First-principles data

| formula | space group | theory | bulk modulus K [GPa] |
|---|---|---|---|
| ordered In0.5Ga0.5Sb | #156 | PBE | 40 |